Simulation summary

Calculations on Se2Zr3 in I4/mmm, no. 139 with LDA yield a density of states within about 0.2 eV of the Fermi level of 0.438 states/eV per atom.

With HSE06, we obtain for Mg4NiSc5 in P4/mmm, no. 123 (+1% uniaxial strain along [001]) a density of states within about 0.2 eV of the Fermi level of 0.574 states/eV per atom, an energy relative to the unstrained cell of 0.311 meV/atom and a uniaxial stress, positive in tension of 0.434 GPa.

Calculations on Co2V3 in C2/c, no. 15 (on the lattice of Mn3Co2) with PBEsol yield a density of states within about 0.2 eV of the Fermi level of 1.141 states/eV per atom.

Calculations on V3N in P-6m2 with r2SCAN yield a density of states within about 0.2 eV of the Fermi level of 1.042 states/eV per atom and a mean Fermi velocity of 2.311 10⁵ m/s.

Calculations on AlNi2Ti in Fm-3m, no. 225 with LDA yield a density of states within about 0.2 eV of the Fermi level of 0.840 states/eV per atom and a mean Fermi velocity of 3.093 10⁵ m/s.

Calculations on CoIr2Si3Ti3 in P3m1, no. 156 (on the lattice of Ti3CoNi2Si3) with r2SCAN yield a density of states within about 0.2 eV of the Fermi level of 0.709 states/eV per atom.

Calculations on Ba2CuF2O2 in I4/mmm, no. 139 with HSE06 yield a density of states within about 0.2 eV of the Fermi level of 0.079 states/eV per atom.

With PBEsol, we obtain for AuBa in Pnma, no. 62 a density of states within about 0.2 eV of the Fermi level of 0.631 states/eV per atom.

With PBEsol, we obtain for Al2InMg2 in P2/m, no. 10 (remark: doubtful) a density of states within about 0.2 eV of the Fermi level of 0.381 states/eV per atom.

With WC, we obtain for Hf4FeCu3 in Pmmm a density of states within about 0.2 eV of the Fermi level of 0.959 states/eV per atom.

With r²SCAN-L, we obtain for Nb2S3Se3W in P3m1, no. 156 a density of states within about 0.2 eV of the Fermi level of 0.564 states/eV per atom.

With MS0, we obtain for CV2 in P-3m1, no. 164 a density of states within about 0.2 eV of the Fermi level of 0.413 states/eV per atom and a mean Fermi velocity of 2.341 10⁵ m/s.

Calculations on α-Cr2Ti (+1.2% uniaxial strain along [111]) with PBEsol (remark: doubtful: the k-mesh, or the interpolation on it, may be too coarse) yield a density of states within about 0.2 eV of the Fermi level of 0.550 states/eV per atom.

Calculations on Rh2NiCu5 in C2/m with v2-sregTM yield a density of states within about 0.2 eV of the Fermi level of 0.745 states/eV per atom, a spin polarisation near the Fermi level of -21.70 % and a largest spin moment on one atom of 0.386 μB.

With HSE03, we obtain for CTi in P-6m2, no. 187 (on the lattice of MoC) a density of states within about 0.2 eV of the Fermi level of 0.138 states/eV per atom.

Calculations on ordered Hg0.5Mg0.5Se in Pmmn, no. 59 with r²SCAN+rVV10 yield a density of states within about 0.2 eV of the Fermi level of 0.144 states/eV per atom.

Calculations on O5Ti4 in I4/m, no. 87 with HSE12s yield a density of states within about 0.2 eV of the Fermi level of 0.204 states/eV per atom.

Calculations on CoGdPb5 in P4/mmm, no. 123 (+2% biaxial strain in the (001) plane, other dimensions held) with HSE06 yield a density of states within about 0.2 eV of the Fermi level of 0.483 states/eV per atom, a largest spin moment on one atom of 7.224 μB, an energy relative to the unstrained cell of 7.106 meV/atom and a mean in-plane stress, positive in tension of 1.916 GPa.

With PBEsol, we obtain for IrNi5 in Cmmm, no. 65 a density of states within about 0.2 eV of the Fermi level of 1.751 states/eV per atom, a spin polarisation near the Fermi level of -30.82 % and a largest spin moment on one atom of 0.546 μB.

With PBEsol, we obtain for CoFe2Pd in P-6m2, no. 187 (on the lattice of Fe2CoNi) a density of states within about 0.2 eV of the Fermi level of 1.474 states/eV per atom, a mean Fermi velocity of 2.357 10⁵ m/s, a spin polarisation near the Fermi level of 19.37 % and a largest spin moment on one atom of 2.195 μB.

Calculations on FeGa5Os4 in P4/mmm, no. 123 (-1.6% biaxial strain in the (110) plane) with r2SCAN yield a density of states within about 0.2 eV of the Fermi level of 0.659 states/eV per atom, a spin polarisation near the Fermi level of -17.78 % and a largest spin moment on one atom of 2.096 μB.

With r2SCAN, we obtain for ordered MnSn0.5Ge0.5 in I4mm, no. 107 (+1% biaxial strain in the (001) plane) a density of states within about 0.2 eV of the Fermi level of 0.680 states/eV per atom, a mean Fermi velocity of 1.315 10⁵ m/s, an energy relative to the unstrained cell of 2.542 meV/atom and a mean in-plane stress, positive in tension of 2.629 GPa.

With TASK, we obtain for Au3PdSn6 in P3m1, no. 156 (-0.8% biaxial strain in the (0001) plane) (remark: doubtful: the average over energy may be far from the value at the Fermi level itself, and can even change the other way) a density of states within about 0.2 eV of the Fermi level of 0.368 states/eV per atom.

With mBEEF, we obtain for WRu3CoSi5 in P4mm a density of states within about 0.2 eV of the Fermi level of 0.461 states/eV per atom.

Calculations on Cd3Be2Se3Te2 in R3m (at 4 GPa) with SOGGA yield a density of states within about 0.2 eV of the Fermi level of 0.236 states/eV per atom.

Calculations on Co2NiSn in P4/mmm, no. 123 with LDA yield a density of states within about 0.2 eV of the Fermi level of 1.342 states/eV per atom, a mean Fermi velocity of 1.611 10⁵ m/s, a spin polarisation near the Fermi level of -63.64 % and a largest spin moment on one atom of 0.925 μB.

Calculations on Ga3SnSr2Zn4 in P-4m2, no. 115 with PBEsol yield a density of states within about 0.2 eV of the Fermi level of 0.348 states/eV per atom.

With rSCAN, we obtain for FeGa2Zr2 in P4/mbm, no. 127 (on the lattice of FeTi2Ga2) a density of states within about 0.2 eV of the Fermi level of 0.521 states/eV per atom, a spin polarisation near the Fermi level of 1.34 % and a largest spin moment on one atom of 2.176 μB.

With HSE06, we obtain for MoNb2Ti in P4/mmm, no. 123 (+1% uniaxial strain along [001]) a density of states within about 0.2 eV of the Fermi level of 0.934 states/eV per atom and a mean Fermi velocity of 5.149 10⁵ m/s.

With r2SCAN, we obtain for GaMnNi6 in P-6m2, no. 187 a density of states within about 0.2 eV of the Fermi level of 0.741 states/eV per atom, a spin polarisation near the Fermi level of -48.50 % and a largest spin moment on one atom of 3.684 μB.

Calculations on Ni7Pb in P-6m2, no. 187 with GAM yield a density of states within about 0.2 eV of the Fermi level of 1.679 states/eV per atom, a spin polarisation near the Fermi level of -76.43 % and a largest spin moment on one atom of 0.799 μB.

Calculations on CoHf5Mn4 in P4/mmm, no. 123 (on the lattice of Ti5Mn4Co) with PBEsol yield a density of states within about 0.2 eV of the Fermi level of 0.874 states/eV per atom.